Relaxed structures from a DFT study of a vacancy of Al next to interstitial H in AlAs (F-43m)

They can include metastable forms, forms that only their symmetry keeps from distorting, and reference structures, such as a clean host or a free molecule. Many lattices were held, and may come from another functional. Learned potentials proposed many of the starting structures, and made any amorphous part.

A supercell with the defect (107 Al, 108 As and 1 H atoms, charge -2), relaxed in r2SCAN:
216
Lattice="0 0 17.0359 0 17.0361 0 -17.0361 0 0" pbc="T T T"
Al -5.662 0 0
Al -8.521 2.834 0
Al -17.034 5.646 -0.001
Al -11.37 5.666 0.006
Al -14.202 8.515 -0.001
Al -0.001 11.375 0
Al -14.274 2.762 0.08
H -0.659 16.391 0.645
As -15.744 1.298 1.31
As -9.946 1.418 1.416
As -4.245 1.442 1.395
As -12.788 4.248 1.411
As -1.413 4.229 1.414
As -7.1 4.261 1.418
As -15.618 7.092 1.416
As -9.94 7.097 1.416
As -4.255 7.095 1.42
As -12.776 9.937 1.417
As -7.104 9.933 1.42
As -1.416 9.937 1.415
As -15.595 12.793 1.393
As -9.943 12.782 1.42
As -4.268 12.769 1.416
As -12.811 15.624 1.412
As -7.1 15.621 1.415
As -1.524 15.515 1.521
Al -8.524 0.005 2.835
Al -14.249 0.097 2.763
Al -16.941 2.79 2.766
Al -11.37 2.842 2.838
Al -5.667 2.836 2.824
Al -14.194 5.667 2.839
Al -8.52 5.677 2.838
Al -2.818 5.656 2.818
Al -17.032 8.513 2.835
Al -11.36 8.517 2.837
Al -5.674 8.515 2.836
Al -14.201 11.37 2.823
Al -8.522 11.363 2.835
Al -2.834 11.357 2.834
Al -11.382 14.22 2.816
Al -5.68 14.202 2.834
Al -2.863 0.042 2.862
Al -16.994 14.176 2.86
As -1.396 1.443 4.244
As -15.595 15.643 4.244
As -12.775 1.416 4.259
As -7.097 1.423 4.255
As -15.62 4.263 4.26
As -9.939 4.26 4.259
As -4.256 4.259 4.255
As -12.776 7.098 4.259
As -7.097 7.099 4.258
As -1.421 7.095 4.255
As -15.614 9.941 4.254
As -9.938 9.94 4.258
As -4.258 9.94 4.258
As -12.779 12.784 4.252
As -7.097 12.779 4.258
As -1.417 12.771 4.265
As -9.943 15.616 4.254
As -4.268 15.62 4.267
Al -11.361 0.008 5.674
Al -5.685 0.003 5.684
Al -0.001 0 5.661
Al -14.195 2.841 5.666
Al -8.519 2.839 5.676
Al -2.824 2.836 5.668
Al -17.03 5.676 5.675
Al -11.359 5.677 5.679
Al -5.674 5.675 5.674
Al -14.197 8.517 5.676
Al -8.518 8.518 5.677
Al -2.836 8.515 5.674
Al -17.034 11.353 5.683
Al -11.362 11.364 5.673
Al -5.677 11.359 5.677
Al -14.201 14.213 5.666
Al -8.522 14.201 5.673
Al -2.834 14.202 5.679
As -15.618 1.419 7.094
As -9.937 1.42 7.102
As -4.255 1.422 7.097
As -12.778 4.259 7.099
As -7.098 4.259 7.098
As -1.418 4.261 7.1
As -15.616 7.1 7.102
As -9.937 7.1 7.1
As -4.258 7.098 7.097
As -12.777 9.939 7.097
As -7.099 9.938 7.098
As -1.42 9.933 7.103
As -15.614 12.782 7.095
As -9.938 12.778 7.096
As -4.258 12.778 7.096
As -12.776 15.619 7.099
As -7.104 15.616 7.103
As -1.416 15.621 7.099
Al -14.202 0.001 8.521
Al -8.522 0.002 8.522
Al -2.835 0.004 8.524
Al -11.364 2.836 8.523
Al -5.676 2.839 8.52
Al 0.001 2.834 8.522
Al -14.2 5.672 8.523
Al -8.519 5.676 8.52
Al -2.837 5.676 8.521
Al -11.36 8.517 8.519
Al -5.677 8.518 8.518
Al 0.001 8.514 8.522
Al -14.197 11.36 8.518
Al -8.518 11.359 8.518
Al -2.836 11.362 8.521
Al -17.032 14.201 8.523
Al -11.36 14.199 8.519
Al -5.674 14.2 8.521
As -12.783 1.421 9.945
As -7.102 1.42 9.938
As -1.416 1.418 9.945
As -15.615 4.253 9.946
As -9.94 4.258 9.941
As -4.258 4.259 9.94
As -12.778 7.096 9.94
As -7.1 7.099 9.937
As -1.416 7.096 9.94
As -15.616 9.934 9.936
As -9.937 9.937 9.936
As -4.258 9.939 9.938
As -12.776 12.777 9.938
As -7.097 12.778 9.937
As -1.421 12.781 9.941
As -15.619 15.62 9.944
As -9.94 15.62 9.939
As -4.255 15.616 9.941
Al -17.034 0.001 11.391
Al -5.673 0.007 11.362
Al -14.219 2.816 11.387
Al -8.522 2.836 11.365
Al -2.837 2.84 11.371
Al -11.367 5.669 11.367
Al -5.679 5.676 11.36
Al -0.006 5.665 11.371
Al -14.2 8.513 11.364
Al -8.519 8.516 11.36
Al -2.838 8.516 11.36
Al -17.03 11.361 11.36
Al -11.359 11.357 11.359
Al -5.674 11.362 11.361
Al -14.194 14.197 11.369
Al -8.52 14.198 11.359
Al -2.818 14.218 11.38
Al -11.37 17.03 11.369
As -15.624 1.411 12.815
As -9.946 1.421 12.783
As -4.258 1.414 12.777
As -1.41 4.246 12.79
As -12.785 4.251 12.785
As -7.099 4.258 12.778
As -15.615 7.091 12.783
As -9.94 7.096 12.778
As -4.258 7.096 12.777
As -12.778 9.937 12.777
As -7.097 9.938 12.777
As -1.418 9.936 12.775
As -15.62 12.776 12.773
As -9.939 12.777 12.776
As -4.256 12.781 12.777
As -12.789 15.625 12.788
As -7.1 15.618 12.775
As -1.414 15.622 12.807
Al -8.521 0 14.202
Al -2.762 0.093 14.25
Al -11.388 2.816 14.22
Al -5.665 2.84 14.196
Al -14.219 5.649 14.22
Al -8.522 5.671 14.2
Al -2.837 5.665 14.196
Al -11.364 8.513 14.199
Al -5.676 8.516 14.197
Al 0.001 8.514 14.202
Al -14.195 11.37 14.195
Al -8.519 11.36 14.197
Al -2.824 11.368 14.2
Al -11.37 14.198 14.194
Al -5.668 14.212 14.2
Al -16.941 14.27 14.246
Al -0.076 2.76 14.276
Al -14.274 16.957 14.274
As -12.817 1.412 15.625
As -7.094 1.419 15.617
As -15.624 4.221 15.625
As -9.946 4.253 15.615
As -4.258 4.259 15.622
As -12.783 7.091 15.615
As -7.102 7.098 15.616
As -1.416 7.091 15.618
As -15.618 9.942 15.617
As -9.937 9.934 15.616
As -4.255 9.94 15.613
As -12.775 12.777 15.619
As -7.097 12.781 15.613
As -1.397 12.792 15.593
As -9.946 15.621 15.617
As -4.245 15.641 15.594
As -1.306 1.292 15.744
As -15.744 15.726 15.738
Al -2.762 2.786 16.943
Al -14.249 14.273 16.939
Al -11.391 0.002 17.034
Al -5.673 5.674 17.029
Al -8.522 8.513 17.034
Al -2.835 8.512 17.032
Al -11.361 11.362 17.028
Al -5.685 11.352 17.033
Al -8.524 14.202 17.031
Al -2.863 14.174 16.995
